Compound	Case	Method	Remark	Result
a-In-Ga-O (cation ratio In:Ga = 1:1)	O atom (neighbours In at 2.08 Å (which has 5 O), In at 2.14 Å (6 O), In at 2.18 Å (6 O)), quenched sample no. 1, free of defects, convolved with a 1 eV broadening function, energies calibrated on the observed peak of ZnO	r2SCAN with a full core hole	not checked against measurements; a learned potential made the glass	O K-edge absorption intensity at the top of peak 1 of 3 (as a cross section) 0.80 Mb; oxygen K-edge photoabsorption cross section at peak 2 of 3 0.74 Mb; absolute height of the 3rd of 3 oxygen K-edge absorption peaks 0.87 Mb
amorphous indium gallium zinc oxide with an atomic ratio of In:Ga:Zn = 2:1:2	O atom (neighbours Zn at 1.93 Å (which has 5 O), Zn at 1.95 Å (4 O), Zn at 1.97 Å (4 O)), quenched sample no. 4, free of defects, convolved with a 1 eV broadening function, energies calibrated on the observed peak of ZnO	LAK with a full core hole on r2SCAN geometries	not checked against measurements; a learned potential made the glass	O K-edge absorption intensity at the top of peak 1 of 2 (as a cross section) 1.20 Mb; oxygen K-edge photoabsorption cross section at peak 2 of 2 0.36 Mb
a-Ga2O3	O atom (neighbours Ga at 1.84 Å (which has 4 O), Ga at 1.87 Å (4 O), Ga at 2.01 Å (5 O)), quenched sample no. 4, free of defects, convolved with a 1 eV broadening function, energies calibrated on the observed peak of ZnO	LAK with a full core hole on r2SCAN geometries	not checked against measurements; a learned potential made the glass	O K-edge absorption intensity at the top of peak 1 of 3 (as a cross section) 1.15 Mb; oxygen K-edge photoabsorption cross section at peak 2 of 3 0.71 Mb; absolute height of the 3rd of 3 oxygen K-edge absorption peaks 0.50 Mb
amorphous indium gallium zinc oxide with an atomic ratio of In:Ga:Zn = 1:3:2	O atom (neighbours Ga at 1.88 Å (which has 4 O), Ga at 1.91 Å (4 O), Zn at 2.00 Å (5 O), In at 2.30 Å (5 O)), quenched sample no. 3, free of defects, convolved with a 1 eV broadening function, energies calibrated on the observed peak of ZnO	LAK with a full core hole on r2SCAN geometries	not checked against measurements; a learned potential made the glass	O K-edge absorption intensity at the top of peak 1 of 4 (as a cross section) 0.99 Mb; oxygen K-edge photoabsorption cross section at peak 2 of 4 1.27 Mb; absolute height of the 3rd of 4 oxygen K-edge absorption peaks 0.35 Mb; cross section at the 4th of 4 maxima in the O K-edge XANES 0.35 Mb
a-InGaZnO4	O atom (neighbours Ga at 1.87 Å (which has 4 O), Ga at 1.92 Å (4 O), In at 2.11 Å (5 O); 2.56 Å from the defect) at an O vacancy (charge +2; the missing O was bonded to 2 In and 2 Ga; nearest metals Ga at 2.2 Å, In at 2.3 Å, Ga at 2.3 Å, In at 2.7 Å and Zn at 3.0 Å), broadening width 1 eV, energies corrected to reproduce the experimental peak in ZnO	r2SCAN with half a core hole	not checked against measurements; a learned potential made the glass; includes a lasting rearrangement of the glass	O K-edge absorption intensity at the top of peak 1 of 4 (as a cross section) 0.90 Mb; oxygen K-edge photoabsorption cross section at peak 2 of 4 0.86 Mb; absolute height of the 3rd of 4 oxygen K-edge absorption peaks 1.00 Mb; cross section at the 4th of 4 maxima in the O K-edge XANES 0.73 Mb
a-In2O3	O atom (neighbours In at 2.08 Å (which has 5 O), In at 2.14 Å (6 O), In at 2.18 Å (6 O), In at 2.41 Å (6 O)), quenched sample no. 1, free of defects, convolved with a 1 eV broadening function, energies calibrated on the observed peak of ZnO	LAK with a full core hole on r2SCAN geometries	not checked against measurements; a learned potential made the glass	O K-edge absorption intensity at the top of peak 1 of 2 (as a cross section) 1.28 Mb; oxygen K-edge photoabsorption cross section at peak 2 of 2 0.70 Mb
amorphous indium gallium zinc oxide with an atomic ratio of In:Ga:Zn = 1:1:2	O atom (of a hydroxyl; neighbours Zn at 1.92 Å (which has 4 O), Zn at 2.01 Å (4 O), In at 2.45 Å (6 O); H at 0.988 Å; 0.99 Å from the defect) at interstitial H (charge +1; as a hydroxyl; nearest metals Zn at 2.3 Å, Zn at 2.5 Å, Ga at 2.5 Å, In at 2.9 Å and Ga at 3.0 Å), broadening width 1 eV, energies corrected to reproduce the experimental peak in ZnO	r2SCAN with a full core hole	not checked against measurements; a learned potential made the glass	O K-edge absorption intensity at the top of peak 1 of 2 (as a cross section) 1.63 Mb; oxygen K-edge photoabsorption cross section at peak 2 of 2 0.36 Mb
a-In-Zn-O (cation ratio In:Zn = 1:1)	O atom (neighbours Zn at 1.92 Å (which has 4 O), Zn at 1.95 Å (5 O), Zn at 1.98 Å (4 O), In at 2.09 Å (5 O)), quenched sample no. 3, free of defects, convolved with a 1 eV broadening function, energies calibrated on the observed peak of ZnO	LAK with a full core hole on r2SCAN geometries	not checked against measurements; a learned potential made the glass	σ_peak of the O K-edge absorption (single peak) 1.05 Mb
amorphous In-Ga-Zn oxide (In:Ga:Zn = 1:3:6)	O atom (neighbours Zn at 1.88 Å (which has 4 O), Zn at 1.99 Å (4 O), Zn at 2.03 Å (4 O), Zn at 2.09 Å (4 O); 3.8 Å from the defect) at an O vacancy (charge 0; the missing O was bonded to 2 Ga and 2 Zn; nearest metals Ga at 1.4 Å, Ga at 1.6 Å, Zn at 2.1 Å, Zn at 2.5 Å and Zn at 3.3 Å), 1 eV broadening, energy scale calibrated to ZnO's measured peak	r2SCAN with half a core hole	not checked against measurements; a learned potential made the glass	O K-edge absorption intensity at the top of peak 1 of 2 (as a cross section) 1.12 Mb; oxygen K-edge photoabsorption cross section at peak 2 of 2 0.63 Mb
amorphous indium gallium zinc oxide with an atomic ratio of In:Ga:Zn = 4:1:1	O atom (neighbours In at 2.06 Å (which has 6 O), In at 2.07 Å (5 O), In at 2.18 Å (6 O)), quenched sample no. 1, free of defects, convolved with a 1 eV broadening function, energies calibrated on the observed peak of ZnO	r2SCAN with half a core hole	not checked against measurements; a learned potential made the glass	O K-edge absorption intensity at the top of peak 1 of 3 (as a cross section) 1.16 Mb; oxygen K-edge photoabsorption cross section at peak 2 of 3 0.86 Mb; absolute height of the 3rd of 3 oxygen K-edge absorption peaks 0.65 Mb
a-In-Ga-O (cation ratio In:Ga = 3:1)	O atom (of a hydroxyl; neighbours Ga at 1.91 Å (which has 5 O), Ga at 1.95 Å (5 O); H at 0.978 Å; 0.98 Å from the defect) at interstitial H (charge +1; as a hydroxyl; nearest metals Ga at 2.4 Å, In at 2.5 Å, Ga at 2.5 Å, In at 2.6 Å and In at 3.3 Å), broadening width 1 eV, energies corrected to reproduce the experimental peak in ZnO	LAK with a full core hole on r2SCAN geometries	not checked against measurements; a learned potential made the glass	O K-edge absorption intensity at the top of peak 1 of 3 (as a cross section) 1.34 Mb; oxygen K-edge photoabsorption cross section at peak 2 of 3 1.01 Mb; absolute height of the 3rd of 3 oxygen K-edge absorption peaks 0.44 Mb
amorphous indium gallium zinc oxide with an atomic ratio of In:Ga:Zn = 3:1:2	O atom (of a hydroxyl; neighbours Zn at 2.01 Å (which has 6 O), In at 2.18 Å (5 O), In at 2.36 Å (6 O); H at 0.967 Å; 0.97 Å from the defect) at interstitial H (charge +1; as a hydroxyl; nearest metals Zn at 2.4 Å, In at 2.5 Å, Ga at 2.6 Å, Ga at 2.9 Å and In at 2.9 Å), broadening width 1 eV, energies corrected to reproduce the experimental peak in ZnO	r2SCAN with half a core hole	not checked against measurements; a learned potential made the glass; includes a lasting rearrangement of the glass	O K-edge absorption intensity at the top of peak 1 of 2 (as a cross section) 0.80 Mb; oxygen K-edge photoabsorption cross section at peak 2 of 2 1.17 Mb
amorphous indium gallium zinc oxide with an atomic ratio of In:Ga:Zn = 5:1:6	O atom (neighbours In at 2.02 Å (which has 5 O), In at 2.19 Å (6 O), In at 2.20 Å (7 O); 2.93 Å from the defect) at an O vacancy (charge +2; the missing O was bonded to 1 In and 3 Zn; nearest metals Zn at 1.8 Å, Zn at 2.4 Å, Zn at 2.5 Å, Zn at 2.9 Å and In at 3.2 Å), broadening width 1 eV, energies corrected to reproduce the experimental peak in ZnO	r2SCAN with half a core hole	not checked against measurements; a learned potential made the glass	O K-edge absorption intensity at the top of peak 1 of 3 (as a cross section) 0.93 Mb; oxygen K-edge photoabsorption cross section at peak 2 of 3 0.81 Mb; absolute height of the 3rd of 3 oxygen K-edge absorption peaks 0.50 Mb
amorphous indium gallium zinc oxide with an atomic ratio of In:Ga:Zn = 10:1:1	O atom (neighbours In at 2.08 Å (which has 5 O), In at 2.20 Å (5 O), In at 2.27 Å (6 O)), quenched sample no. 1, free of defects, convolved with a 1 eV broadening function, energies calibrated on the observed peak of ZnO	r2SCAN with a full core hole	not checked against measurements; a learned potential made the glass	O K-edge absorption intensity at the top of peak 1 of 4 (as a cross section) 1.07 Mb; oxygen K-edge photoabsorption cross section at peak 2 of 4 0.66 Mb; absolute height of the 3rd of 4 oxygen K-edge absorption peaks 0.45 Mb; cross section at the 4th of 4 maxima in the O K-edge XANES 0.38 Mb
amorphous indium gallium zinc oxide with an atomic ratio of In:Ga:Zn = 2:2:1	O atom (neighbours Ga at 1.84 Å (which has 4 O), In at 2.20 Å (6 O), In at 2.32 Å (6 O), In at 2.40 Å (5 O)), quenched sample no. 3, free of defects, convolved with a 1 eV broadening function, energies calibrated on the observed peak of ZnO	r2SCAN with half a core hole	not checked against measurements; a learned potential made the glass	O K-edge absorption intensity at the top of peak 1 of 3 (as a cross section) 1.11 Mb; oxygen K-edge photoabsorption cross section at peak 2 of 3 1.32 Mb; absolute height of the 3rd of 3 oxygen K-edge absorption peaks 0.38 Mb
amorphous In-Ga-Zn oxide (In:Ga:Zn = 1:2:1)	O atom (neighbours Ga at 1.80 Å (which has 4 O), In at 2.05 Å (6 O), In at 2.26 Å (5 O)), defect-free, quenched sample 4, 1 eV broadening, energy scale calibrated to ZnO's measured peak	r2SCAN with half a core hole	not checked against measurements; a learned potential made the glass	O K-edge absorption intensity at the top of peak 1 of 2 (as a cross section) 0.89 Mb; oxygen K-edge photoabsorption cross section at peak 2 of 2 1.18 Mb
amorphous indium gallium zinc oxide with an atomic ratio of In:Ga:Zn = 3:1:1	O atom (neighbours Ga at 1.87 Å (which has 4 O), Ga at 1.91 Å (4 O), In at 2.22 Å (6 O), In at 2.46 Å (6 O); 2.22 Å from the defect) at an O vacancy (charge +2; the missing O was bonded to 1 In and 2 Ga; nearest metals Ga at 2.0 Å, In at 2.1 Å, Ga at 2.3 Å, Zn at 2.7 Å and In at 3.4 Å), broadening width 1 eV, energies corrected to reproduce the experimental peak in ZnO	r2SCAN with a full core hole	not checked against measurements; a learned potential made the glass	O K-edge absorption intensity at the top of peak 1 of 2 (as a cross section) 1.43 Mb; oxygen K-edge photoabsorption cross section at peak 2 of 2 0.93 Mb
a-In-Zn-O (cation ratio In:Zn = 1:3)	O atom (neighbours Zn at 1.89 Å (which has 4 O), Zn at 1.94 Å (4 O), Zn at 1.98 Å (4 O), Zn at 2.08 Å (4 O)), quenched sample no. 2, free of defects, convolved with a 1 eV broadening function, energies calibrated on the observed peak of ZnO	LAK with a full core hole on r2SCAN geometries	not checked against measurements; a learned potential made the glass	O K-edge absorption intensity at the top of peak 1 of 3 (as a cross section) 1.13 Mb; oxygen K-edge photoabsorption cross section at peak 2 of 3 0.96 Mb; absolute height of the 3rd of 3 oxygen K-edge absorption peaks 0.47 Mb
amorphous indium gallium zinc oxide with an atomic ratio of In:Ga:Zn = 2:1:1	O atom (neighbours In at 2.07 Å (which has 6 O), In at 2.09 Å (6 O), In at 2.11 Å (6 O)), quenched sample no. 3, free of defects, convolved with a 1 eV broadening function, energies calibrated on the observed peak of ZnO	r2SCAN with a full core hole	not checked against measurements; a learned potential made the glass	O K-edge absorption intensity at the top of peak 1 of 3 (as a cross section) 0.95 Mb; oxygen K-edge photoabsorption cross section at peak 2 of 3 0.81 Mb; absolute height of the 3rd of 3 oxygen K-edge absorption peaks 0.77 Mb
amorphous indium gallium zinc oxide with an atomic ratio of In:Ga:Zn = 4:2:3	O atom (neighbours Zn at 2.00 Å (which has 4 O), Zn at 2.04 Å (4 O), Zn at 2.05 Å (4 O), In at 2.11 Å (4 O)), quenched sample no. 4, free of defects, convolved with a 1 eV broadening function, energies calibrated on the observed peak of ZnO	r2SCAN with half a core hole	not checked against measurements; a learned potential made the glass	O K-edge absorption intensity at the top of peak 1 of 2 (as a cross section) 0.66 Mb; oxygen K-edge photoabsorption cross section at peak 2 of 2 1.31 Mb
amorphous indium gallium zinc oxide with an atomic ratio of In:Ga:Zn = 5:1:3	O atom (neighbours Zn at 1.98 Å (which has 4 O), In at 2.08 Å (5 O), In at 2.12 Å (5 O)), quenched sample no. 4, free of defects, convolved with a 1 eV broadening function, energies calibrated on the observed peak of ZnO	r2SCAN with half a core hole	not checked against measurements; a learned potential made the glass	O K-edge absorption intensity at the top of peak 1 of 4 (as a cross section) 0.88 Mb; oxygen K-edge photoabsorption cross section at peak 2 of 4 0.96 Mb; absolute height of the 3rd of 4 oxygen K-edge absorption peaks 0.81 Mb; cross section at the 4th of 4 maxima in the O K-edge XANES 0.47 Mb
amorphous indium gallium zinc oxide with an atomic ratio of In:Ga:Zn = 1:1:4	O atom (neighbours Ga at 1.86 Å (which has 4 O), Zn at 1.90 Å (4 O), Zn at 1.96 Å (4 O), Zn at 2.09 Å (5 O)), quenched sample no. 1, free of defects, convolved with a 1 eV broadening function, energies calibrated on the observed peak of ZnO	r2SCAN with a full core hole	not checked against measurements; a learned potential made the glass	O K-edge absorption intensity at the top of peak 1 of 3 (as a cross section) 1.22 Mb; oxygen K-edge photoabsorption cross section at peak 2 of 3 1.18 Mb; absolute height of the 3rd of 3 oxygen K-edge absorption peaks 0.34 Mb